First-principles data

the gas-phase dissociative ionization e⁻ + CF3Cl → CF2Cl⁺ + F + 2 e⁻
functional: r2SCAN-D4//ωB97X-D3(BJ)
thermochemical threshold at 0 K: 13.65 eV

gaseous BF3(OH2), name: aquatrifluoroboron
functional: binary-encounter-Bethe (BEB) theory on Hartree-Fock orbitals with an ωB97M-V threshold
remark: not checked against measurements; its ionization threshold is unsure
Maxwellian-averaged ionization rate coefficient at an electron temperature of 2 eV: 9.8e-18 m³/s
Maxwellian-averaged ionization rate coefficient at an electron temperature of 3 eV: 1.9e-16 m³/s
Maxwellian-averaged ionization rate coefficient at an electron temperature of 5 eV: 2.5e-15 m³/s
Maxwellian-averaged ionization rate coefficient at an electron temperature of 10 eV: 2.3e-14 m³/s

RhSi in Pnma, free-standing 0.62 nm diameter [001] nanowire, 14 atoms per repeat, as Rh7Si7, 300 K, current along the wire
functional: r²SCAN
remark: not checked against measurements
Sharvin conductance: 1.03 G₀
ballistic electrical conductance divided by cross-section area: 0.265 ×10¹⁵ S/m²
area-normalized ballistic conductance relative to bulk: 1.11
electrical conductivity normalized to the bulk value for the same constant relaxation time: 1.67

an antiparallel bilayer of MoSe2 on WSe2 in AbA CbC stacking, sites lettered from the bottom, anions in capitals, strained to a common lattice
functional: r2SCAN+rVV10
remark: not checked against measurements
VB edge position at Γ relative to E_vac on the upper side: -5.351 eV
layer-resolved VBM weight (layer 1, numbered bottom to top): 60 %
layer-resolved VBM weight (layer 2, numbered bottom to top): 40 %
CB edge position (K point) vs. top vacuum level: -4.004 eV
fraction of the CBM probability density in layer 1 from the bottom: 0.00 %
fraction of the CBM probability density in layer 2 from the bottom: 100 %

reaction Mo((CH3)3CN)2(N(CH3)2)2* → Mo((CH3)3CN)(N(CH3)2)2* + (CH3)3CN* on Mo(110) precovered with 4.6 NH per nm², 1.75 nm² of surface per periodic cell
functional: harmonic transition-state theory on r2SCAN+rVV10//rev-vdW-DF2
remark: the same calculation in rev-vdW-DF2 missed its lab check on clean surfaces' barriers; may be too fast, as any rise to the separated fragments isn't counted
lg(k_fwd/s⁻¹) at 200 °C: 6.8
lg(k_fwd/s⁻¹) at 300 °C: 8.0
lg(k_fwd/s⁻¹) at 400 °C: 8.8
log10 of the reactive sticking probability at 300 °C, assuming no blocking by the layer: 0.0

the aqueous cleavage of the Y-O bond of YCl2(H2O)-OY(OH)2(H2O) (a cluster model of Y2O3) by HCl, 3 further explicit waters, etchant at 1 mol/L, its parts already together, an alternative to the lowest path found, a path on which the metal first binds the new group
functional: r2SCAN-D4/SMD//B3LYP-D4
remark: this method missed its lab check; the metal has fewer neighbors than in many solids, so may react far more easily than its film; the metal may hold too few waters; ωB97M-V's barriers on metals are below measured ones; forms with a further bridge, which can be much lower, were left out
ΔG‡ at 25 °C (maximum rise in G from the reactants or any prior minimum): 61.9 kJ mol⁻¹

O⁻ + S(O)H2⁺ ion-pair channel of gas-phase SO2H2 under electron impact
functional: ωB97M-V//ωB97X-D3(BJ)
remark: not checked against measurements
thermochemical threshold at 0 K: 12.80 eV

polar orthorhombic (Pca21) HfO2 with Ce on 3.12% of the cation sites, stress-free, one quasi-random Hf31CeO64 cell, uniform polarization reversal with the polar and spacer layers swapping roles
functional: r2SCAN+rVV10
remark: not checked against measurements
energy of the switched state relative to the initial state, with the dopant sites unchanged: 0.0 meV per formula unit
spontaneous polarisation along c, taken as half the switched charge: 53.0 μC/cm²

SnCl4 adsorbed on bare Co(0001), coverage 1.19 per nm², reacted: split into Sn (on Co) and 4 × Cl (on Co), 4 Sn-Cl bonds opened
functional: r2SCAN+rVV10
shortest adsorbate–surface Sn–Co distance: 2.53 angstrom
shortest adsorbate–surface Cl–Co distance: 2.31 angstrom

F-decorated (10-12)[1-210] symmetric tilt grain boundary in hcp Ru, sitting substitutionally on Ru positions, solute excess counted as 5.84 solute atoms per nm²
functional: r²SCAN
remark: the solute changed the boundary's structure
nearest-neighbor F-Ru distance (shortest): 2.13 angstrom
Q_Bader of solute F: -0.71 e
grain boundary expansion relative to the clean boundary, measured along the boundary normal: -0.22 angstrom

indium zinc oxide (amorphous, 1 In per 2 Zn), O atom (neighbours Zn at 1.97 Å (which has 4 O), Zn at 2.00 Å (4 O), Zn at 2.02 Å (5 O), In at 2.09 Å (4 O); 3.1 Å from the defect) at an O vacancy (charge +1; the missing O was bonded to 2 In and 2 Zn; nearest metals In at 2.0 Å, Zn at 2.1 Å, In at 2.2 Å, Zn at 2.9 Å and Zn at 3.5 Å)
functional: r²SCAN
remark: a learned potential made the glass; it may ionize in a larger cell; this form is never the stable one in HSE06
local s spin magnetization inside the PAW sphere: 0.004 electrons
l = 1 projected spin population in the atom's PAW augmentation sphere: 0.033 electrons

pseudomorphic tungsten on a single layer of WSe2, 3 atomic layers
functional: r2SCAN+rVV10
work function Φ: 4.28 eV
shortest interfacial bond length to substrate Se: 2.58 angstrom
Bader atomic charge averaged over the first layer: 0.16 e
absolute value of the Hirshfeld-projected spin moment per atom, top layer: 0.00 Bohr magnetons
first moment of the top layer's d-projected DOS relative to E_F: 0.31 eV

bare RuAl(110) surface, surface Ru atom (bonded to H, 6 Al and 4 Ru; level with the adsorbate-free surface's top heavy atom; one of 2 alike) beside reacted HI (split into I (on Ru) and H (on Ru)), surface coverage 1.00 nm⁻²
functional: r2SCAN ΔSCF on r2SCAN+rVV10 geometries
remark: its lab check passed, but had no case like this; its calibration, in a metal, may not carry over; other products may be lower
Ru 3d5/2 core-level binding energy relative to E_F (calibrated against one experimental peak): 278.61 eV

β-Si3N4(0001) surface with OH and NH densities of 6.0 and 6.0 nm⁻², respectively, reaction O-H* + Ru(PhEt)(Et-chd) → O-Ru(PhEt)(Et-chd·H)* (Ru(PhEt)(Et-chd) = (1-ethyl-1,4-cyclohexadiene)(ethylbenzene)ruthenium), lateral cell area 1.50 nm², under 10 Pa of gas
functional: transition-state theory on rev-vdW-DF2//r2SCAN+rVV10
remark: this method missed its lab check on sticking probabilities; a lower path may exist; the slab has a lower form
Arrhenius activation energy of the surface reaction starting from the adsorbed state at 250 °C: 1.02 eV
log10 of the surface reaction rate constant relative to the adsorbed state, k in s⁻¹, T = 250 °C: 2.3
log10 of the reverse rate constant in s⁻¹ at 250 °C: 9.7
log10 of the site-normalised forward rate (s⁻¹) at 250 °C, reverse step neglected: -5.8

TiN in Fm-3m, cubic, pulled along [100] under a steady isostatic pressure of 4 GPa, otherwise free to deform, stress and strain zeroed after pressurization
functional: r²SCAN
true axial stress σ_t under 1% tensile strain: 5.88 GPa
true axial stress σ_t under 2.5% tensile strain: 13.4 GPa
true axial stress σ_t under 5% tensile strain: 23.1 GPa
true axial stress σ_t under 7.5% tensile strain: 30.1 GPa

the aqueous equilibrium [InCl4(H2O)2]⁻ + Cl⁻ ⇌ [InCl5(H2O)]²⁻ + H2O
functional: r2SCAN-D4/SMD//B3LYP-D4 with no outer waters
remark: the same calculation in ωB97M-V/SMD missed its lab check; the method's mean absolute error on like measurements is 8.8 log units
log10 of the complex formation constant at 25 °C: 2.5